{"formula": "InGa4Sb2As3", "sg": "Imm2, no. 44", "xc": "GGA-PBEsol", "ΔHf [eV atom⁻¹]": -0.2}
{"formula": "YRh2GaGe", "sg": "P4/nmm, no. 129", "xc": "GGA-PBEsol", "ΔHf [eV atom⁻¹]": -0.9}